Simulation summary

When the recoil ejection of SiCl3 from the surface of initially bare Si(100), with buckled dimers (p(2×2)), then modified (added Cl: 13.5 per nm²) (kick along the outward normal to the group SiCl3 as a whole, which has 1 Si-Si bond to the surface and whose Si lies 1.88 Å below the highest atom, 1.18 nm² cell at 0 K) is calculated with r2SCAN molecular dynamics (remark: not checked against measurements), the outward E_kin of Si₂Cl₅ after escape (estimate for 3.634 eV recoil) is 0.16 eV and the outward E_kin of Si₂Cl₅ after escape (estimate for 4.048 eV recoil) is 0.61 eV.